Crystal  Space group  Theory  Result
C8H10CuN4O6  P-1  r2SCAN+rVV10  electrons per atom (filled shells, Cu 3d) 9.2; band centre from the valence band top (filled shells, Cu 3d) -2.15 eV; electrons per atom (filled shells, C 2p) 2.4; band centre from the valence band top (filled shells, C 2p) -5.94 eV; electrons per atom (filled shells, O 2p) 4.8; band centre from the valence band top (filled shells, O 2p) -4.22 eV
Ca2Ni4SnAs3  P-4m2  DFT (r2SCAN)  unscreened plasma energy of free electrons 4.29 eV; least unscreened plasma energy over polarisations 3.82 eV; lowest plasmon 15.72 eV; plasmonic quality −ε1/ε2 at 633 nm 0.32; sunlight absorbed by an opaque piece 44 %; daylight through a 10 nm film 46 %
AgHg2O2(NO3)  Pnma  r2SCAN+rVV10 shifted to the HSE06 gap  refractive index at long wavelengths 2.14; electronic permittivity 4.57; refractive index at 589 nm 2.28; birefringence at long wavelengths 0.235; birefringence at 589 nm 0.195; onset of direct absorption at 1 per μm 2.24 eV
NiV3O8  P1  hybrid DFT (HSE06)  sizes of the largest moments within atomic spheres (Ni) 1.68 μB; sizes of the largest moments within atomic spheres (V) 0.74 μB
PbTiO3  Cc  DFT (r2SCAN)  mean Bader basin volume (Pb) 24.4 Å³; mean Bader basin volume (Ti) 7.4 Å³; mean Bader basin volume (O) 14.3 Å³
Tc3Ir  P6_3/mmc  DFT (r2SCAN)  volume 14.1 Å³/atom
Y6Rh2Te3S  C2/m  hybrid DFT (HSE06)  computed band gap 0.00 eV
Ba2Rh5Si4  Fmmm  DFT (r2SCAN)  plasma frequency 3.13 eV; rms Fermi velocity 3.51 ×10⁵ m/s; resistivity times mean free path 20.2 ×10⁻¹⁶ Ω m²; lowest plasma frequency 2.02 eV; highest plasma frequency 4.29 eV; resistivity times mean free path along best axis 12.0 ×10⁻¹⁶ Ω m²